DFT results

Task: estimate the r²SCAN+rVV10 result for As1 Bi1 Ca6 N2 (P4/mmm).
Answer: ΔHf -1.3 eV atom⁻¹